When Ag$_2$In$_3$La$_2$ in C2/m is calculated with r2SCAN, the mean Bader effective charge Q$_B$ of La is 1.36 e, the mean Bader effective charge Q$_B$ of Ag is -0.82 e and the mean Bader effective charge Q$_B$ of In is -0.36 e.
We ran r2SCAN on NaGd2TaO6 in P21/c and found that its mean Bader effective charge Q$_B$ of Na is 0.87 e, its mean Bader effective charge Q$_B$ of Gd is 2.17 e, its mean Bader effective charge Q$_B$ of Ta is 2.98 e and its mean Bader effective charge Q$_B$ of O is -1.36 e.
When Ni$_5$Pd$_2$Pt$_5$ in C2/m is calculated with r2SCAN, the mean Bader effective charge Q$_B$ of Ni is 0.41 e, the mean Bader effective charge Q$_B$ of Pd is -0.07 e and the mean Bader effective charge Q$_B$ of Pt is -0.38 e.
When CoHf$_2$Zr in Cmcm is calculated with r2SCAN, the mean Bader effective charge Q$_B$ of Hf is 0.59 e, the mean Bader effective charge Q$_B$ of Zr is 0.84 e and the mean Bader effective charge Q$_B$ of Co is -2.01 e.
When CaCu$_9$Mg$_2$ in P6$_3$/mmc is calculated with r2SCAN, the mean Bader effective charge Q$_B$ of Ca is 1.38 e, the mean Bader effective charge Q$_B$ of Mg is 1.55 e and the mean Bader effective charge Q$_B$ of Cu is -0.50 e.
When CaMn$_8$S$_{16}$ in P-3m1 is calculated with r2SCAN+rVV10, the mean Bader effective charge Q$_B$ of Ca is 1.53 e, the mean Bader effective charge Q$_B$ of Mn is 1.35 e and the mean Bader effective charge Q$_B$ of S is -0.77 e.
When La3Rh7Pt2 in R-3m is calculated with r2SCAN, the mean Bader effective charge Q$_B$ of La is 1.51 e, the mean Bader effective charge Q$_B$ of Rh is -0.48 e and the mean Bader effective charge Q$_B$ of Pt is -0.58 e.
When B$_2$BaNRh$_2$ in I4/mmm is calculated with r2SCAN, the mean Bader effective charge Q$_B$ of Ba is 1.33 e, the mean Bader effective charge Q$_B$ of Rh is -0.38 e, the mean Bader effective charge Q$_B$ of B is 0.81 e and the mean Bader effective charge Q$_B$ of N is -2.19 e.
When Mg5Rh2 in P63/mmc is calculated with r2SCAN, the mean Bader effective charge Q$_B$ of Mg is 1.45 e and the mean Bader effective charge Q$_B$ of Rh is -3.63 e.
We ran r2SCAN+U on AlCoBi2O6 in R3 and found that its mean Bader effective charge Q$_B$ of Bi is 1.97 e, its mean Bader effective charge Q$_B$ of Co is 1.54 e, its mean Bader effective charge Q$_B$ of Al is 2.59 e and its mean Bader effective charge Q$_B$ of O is -1.35 e.
We ran r2SCAN on Bi$_3$Rh$_6$SiSr in P-6m2 and found that its mean Bader effective charge Q$_B$ of Sr is 1.34 e, its mean Bader effective charge Q$_B$ of Rh is -0.43 e, its mean Bader effective charge Q$_B$ of Si is 0.89 e and its mean Bader effective charge Q$_B$ of Bi is 0.13 e.
We ran r2SCAN on Ba in Cmcm and found that its mean Bader effective charge Q$_B$ of Ba is 0.00 e.
We ran r2SCAN on BC$_4$NaO$_8$ in Cmcm and found that its mean Bader effective charge Q$_B$ of Na is 0.92 e, its mean Bader effective charge Q$_B$ of B is 2.42 e, its mean Bader effective charge Q$_B$ of C is 1.75 e and its mean Bader effective charge Q$_B$ of O is -1.29 e.
When Hf3NiPdAuAl3 in P-6 is calculated with r2SCAN, the mean Bader effective charge Q$_B$ of Hf is 1.65 e, the mean Bader effective charge Q$_B$ of Ni is -3.26 e, the mean Bader effective charge Q$_B$ of Pd is -2.61 e, the mean Bader effective charge Q$_B$ of Au is -2.78 e and the mean Bader effective charge Q$_B$ of Al is 1.23 e.
We ran r2SCAN on CCaFe$_2$Ga$_2$ in P4/mmm and found that its mean Bader effective charge Q$_B$ of Ca is 1.33 e, its mean Bader effective charge Q$_B$ of Fe is 0.33 e, its mean Bader effective charge Q$_B$ of Ga is -0.37 e and its mean Bader effective charge Q$_B$ of C is -1.26 e.
When Ti6VRu5 in Immm is calculated with r2SCAN, the mean Bader effective charge Q$_B$ of Ti is 1.36 e, the mean Bader effective charge Q$_B$ of V is 0.23 e and the mean Bader effective charge Q$_B$ of Ru is -1.68 e.
When Ir$_{19}$P$_{12}$Y$_5$ in P-62m is calculated with r2SCAN, the mean Bader effective charge Q$_B$ of Y is 1.80 e, the mean Bader effective charge Q$_B$ of Ir is -0.44 e and the mean Bader effective charge Q$_B$ of P is -0.06 e.
When RbTcO2F4 in P-421m is calculated with r2SCAN+rVV10, the mean Bader effective charge Q$_B$ of Rb is 0.94 e, the mean Bader effective charge Q$_B$ of Tc is 2.89 e, the mean Bader effective charge Q$_B$ of O is -0.59 e and the mean Bader effective charge Q$_B$ of F is -0.66 e.
We ran r2SCAN on AlCo$_4$Mn$_3$ in I4/mmm and found that its mean Bader effective charge Q$_B$ of Mn is 0.46 e, its mean Bader effective charge Q$_B$ of Co is -0.82 e and its mean Bader effective charge Q$_B$ of Al is 1.90 e.
We ran r2SCAN+rVV10 on LaYGeCl2 in P3m1 and found that its mean Bader effective charge Q$_B$ of La is 1.70 e, its mean Bader effective charge Q$_B$ of Y is 1.86 e, its mean Bader effective charge Q$_B$ of Ge is -1.97 e and its mean Bader effective charge Q$_B$ of Cl is -0.80 e.
We ran r2SCAN on Al$_2$CuZr$_6$ in P-62m and found that its mean Bader effective charge Q$_B$ of Zr is 0.79 e, its mean Bader effective charge Q$_B$ of Cu is -1.86 e and its mean Bader effective charge Q$_B$ of Al is -1.43 e.
We ran r2SCAN+rVV10 on Ba$_2$Ni$_3$ in P-3m1 and found that its mean Bader effective charge Q$_B$ of Ba is 0.75 e and its mean Bader effective charge Q$_B$ of Ni is -0.46 e.
When B$_4$NbV in Immm is calculated with r2SCAN, the mean Bader effective charge Q$_B$ of Nb is 1.47 e, the mean Bader effective charge Q$_B$ of V is 1.28 e and the mean Bader effective charge Q$_B$ of B is -0.69 e.
We ran r2SCAN+rVV10 on Ca$_5$PoSe$_4$ in I4/m and found that its mean Bader effective charge Q$_B$ of Ca is 1.49 e, its mean Bader effective charge Q$_B$ of Po is -1.39 e and its mean Bader effective charge Q$_B$ of Se is -1.51 e.
When PdTa4S8 in P63/mmc is calculated with r2SCAN, the mean Bader effective charge Q$_B$ of Pd is 0.45 e, the mean Bader effective charge Q$_B$ of Ta is 1.76 e and the mean Bader effective charge Q$_B$ of S is -0.94 e.
When Tl2PbCl8 in C2/m is calculated with r2SCAN+rVV10, the mean Bader effective charge Q$_B$ of Tl is 1.35 e, the mean Bader effective charge Q$_B$ of Pb is 1.38 e and the mean Bader effective charge Q$_B$ of Cl is -0.51 e.
When FeO$_8$S$_2$Tl in R-3 is calculated with r2SCAN+U, the mean Bader effective charge Q$_B$ of Tl is 0.89 e, the mean Bader effective charge Q$_B$ of Fe is 2.08 e, the mean Bader effective charge Q$_B$ of S is 4.10 e and the mean Bader effective charge Q$_B$ of O is -1.40 e.
When Al$_3$Mg$_2$Si$_2$ in C2/m is calculated with r2SCAN, the mean Bader effective charge Q$_B$ of Mg is 1.58 e, the mean Bader effective charge Q$_B$ of Al is 0.43 e and the mean Bader effective charge Q$_B$ of Si is -2.24 e.
We ran r2SCAN on CaInRh$_4$ in F-43m and found that its mean Bader effective charge Q$_B$ of Ca is 1.34 e, its mean Bader effective charge Q$_B$ of Rh is -0.49 e and its mean Bader effective charge Q$_B$ of In is 0.61 e.
When AuInMgRh in P4mm is calculated with r2SCAN, the mean Bader effective charge Q$_B$ of Mg is 1.62 e, the mean Bader effective charge Q$_B$ of Rh is -1.15 e, the mean Bader effective charge Q$_B$ of Au is -1.12 e and the mean Bader effective charge Q$_B$ of In is 0.66 e.
We ran r2SCAN on CrNi$_5$ in P-62m and found that its mean Bader effective charge Q$_B$ of Cr is 0.83 e and its mean Bader effective charge Q$_B$ of Ni is -0.17 e.
When Mn$_5$RuV$_4$ in P4/mmm is calculated with r2SCAN, the mean Bader effective charge Q$_B$ of V is 0.59 e, the mean Bader effective charge Q$_B$ of Mn is -0.31 e and the mean Bader effective charge Q$_B$ of Ru is -0.82 e.